Simulation summary

CdP4Zn (Pc) by r²SCAN → modulus of rigidity (G) 37 GPa, modulus of elasticity 95 GPa
NbCuSi (Pnma) by r²SCAN → modulus of rigidity (G) 105 GPa, modulus of elasticity 266 GPa
HfO12V4 (Pbcn) by r²SCAN → modulus of rigidity (G) 7 GPa, modulus of elasticity 15 GPa
Na2NiO2 (I4/mmm) by r²SCAN+U → modulus of rigidity (G) 29 GPa, modulus of elasticity 73 GPa